LDA gives NiAs-type TiSb a N(E) within ~0.2 eV of E_F of 0.868 states/eV per atom.
HSE06 predicts that SnSiP2 (space group I-42d) has a N(E) within ~0.2 eV of E_F of 0.040 states/eV per atom.
AM05 predicts that FeCoNi2 (space group I4/mmm) (-1.2% biaxial strain in the (001) plane) has a N(E) within ~0.2 eV of E_F of 0.685 states/eV per atom, an average Fermi velocity of 3.351 10⁵ m/s, a spin polarization near the Fermi level of -53.03 % and a highest spin magnetic moment among all atomic sites of 2.671 μ_B.
PBEsol gives Au3Zn (space group Immm) (at the lattice parameters of Au3Al) a N(E) within ~0.2 eV of E_F of 0.269 states/eV per atom and an average Fermi velocity of 10.70 10⁵ m/s.